Simulation summary

KN3 in P4/mmm by GGA-PBEsol => static dielectric constant 6.4; vs observed: KN3 (I4/mcm): static permittivity 6.9
Rb$_2$LaBiTe$_4$ in No. 10 by GGA-PBEsol => static dielectric constant 20.6